* FeMo2Mn (space group F-43m): AM05 D(E) averaged from about 0.2 eV below to about 0.2 eV above E_F 0.996 states/eV per atom, Fermi-surface average of v_F 2.628 10⁵ m/s, spin polarisation in the vicinity of the Fermi level 43.83 %, highest spin moment of any atom 1.822 μ_B
* ZrTaV10 (space group C2/m): MACE-MPA-0 (machine-learned potential) frequency of the lowest Γ-point optical mode (negative values denote imaginary frequencies) 83.91 cm^-1
* Na2PdH4 (space group I4/mmm): SevenNet-l3i5 (machine-learned potential) average volume per atom 13 Å^3/atom
* Li3CoO4 (space group Cmmm): HISS (remark: not the ground state; doubtful) directionally averaged hole effective mass (harmonic mean) 1.990 m0
* LiZn2AlSe4 (space group I-42m): DFT (PBEsol) ΔH_f -0.9 eV atom⁻¹
* HfIr2Ga (space group I4/mmm), -2.4% biaxial strain in the (001) plane, other dimensions held: hybrid DFT (HSE06) D(E) averaged from about 0.2 eV below to about 0.2 eV above E_F 0.178 states/eV per atom, Fermi-surface average of v_F 10.88 10⁵ m/s, strain-induced change in total energy 31.75 meV/atom, average in-plane stress (tensile positive) -14.37 GPa
* ordered Ir3Si0.5Ge0.5 (space group I-42m), +2.25% uniaxial strain along [001], other dimensions held: DFT (r2SCAN) calculated band gap E_g 0.0 eV
* Ti3MnFe2 (space group P4/mmm): PET-OMat-S (machine-learned potential) shear modulus (VRH average) 82.10 GPa, polycrystalline Young's modulus (Hill) 213.6 GPa, elastic constant C11 337.9 GPa, elastic constant C12 101.9 GPa, elastic constant C13 97.69 GPa, elastic constant C33 338.7 GPa
* AgCdSn (space group I4mm): DFT-LDA D(E) averaged from about 0.2 eV below to about 0.2 eV above E_F 0.363 states/eV per atom
* 2H-YCuO2, -0.5% biaxial strain in the (0001) plane: DFT (PBEsol) strain-induced change in total energy 0.463 meV/atom, average in-plane stress (tensile positive) -0.992 GPa
* WTaNbMo3 (space group Cmm2): HSE03 average volume per atom 16 Å^3/atom
* SrMgPt2Al (space group I-4m2), on the lattice of CaMgPt2Al: hybrid DFT (HSE06) calculated band gap E_g 0.0 eV